Computed values

At the HSE06 level, zinc incorporated on the gallium sublattice paired with zinc incorporated on the gallium sublattice in α-GaN (charge -1, spin 1/2, about Cs symmetry, nucleus: Ga with 4 N at 1.93 to 1.96 Å, 4.91 Å from the atom with the most spin, mean of 2 alike) shows a quadrupole coupling eQVzz/h of ⁶⁹Ga of -5.48 MHz, a field-gradient asymmetry η of 0.38, a net spin on the atom (in its Voronoi cell) of 0.003 electrons, a net p spin on the atom (in its PAW sphere) of 0.002 electrons and a net d spin on the atom (in its PAW sphere) of 0.003 electrons.